Within PET-OMAD-S (machine-learned potential), trigonal CdZn<sub>5</sub>SeTe<sub>5</sub> (P3m1, no. 156) (biaxially strained by +2.4% in the (11-20) plane, cell otherwise fixed) is found to have an energy relative to the unstrained cell of 10.89 meV/atom and a mean in-plane stress, positive in tension of 2.457 GPa.
Within PET-OMAD-S (machine-learned potential), Nb4C3Si (P63/mmc) (+3.6% shear strain between [0001] and [1-100]) is found to have an energy relative to the unstrained cell of 8.643 meV/atom and a shear stress of 6.224 GPa.
trigonal Ru<sub>2</sub>Ir<sub>5</sub>Co<sub>5</sub> (P3m1, no. 156) (+1% isotropic strain within the (10-10) plane) was studied in PET-OMat-S (machine-learned potential), where its energy relative to the unstrained cell equals 3.797 meV/atom and its mean in-plane stress, positive in tension equals 4.555 GPa.
Within rev-vdW-DF2, monoclinic FeNbTe<sub>4</sub> (Pm, no. 6) (+1.5% isotropic strain within the (001) plane) (remark: doubtful) is found to have an energy relative to the unstrained cell of 3.416 meV/atom.
Within SevenNet-l3i5+D3(BJ) (machine-learned potential), tetragonal ordered Hf<sub>0.25</sub>Zr<sub>0.5</sub>Ti<sub>0.25</sub>O<sub>2</sub> (I-42m, no. 121) (under uniaxial strain of +3% in the [100] direction) is found to have an energy relative to the unstrained cell of 8.332 meV/atom and a uniaxial stress, positive in tension of 8.129 GPa.
sellaite (MgF<sub>2</sub>) (under uniaxial strain of -0.8% in the [110] direction) was studied in PET-OMAD-S (machine-learned potential), where its energy relative to the unstrained cell equals 0.409 meV/atom and its uniaxial stress, positive in tension equals -1.517 GPa.
LaFe4P12 (Im-3) (-2.4% uniaxial strain along [111]) was studied in PET-OMAD-S (machine-learned potential), where its energy relative to the unstrained cell equals 6.980 meV/atom and its uniaxial stress, positive in tension equals -6.933 GPa.
Within MACE-MPA-0 (machine-learned potential), PtCrO2 (C2/m) (+2.4% uniaxial strain along [001]) (remark: doubtful) is found to have an energy relative to the unstrained cell of 6.685 meV/atom and a uniaxial stress, positive in tension of 8.029 GPa.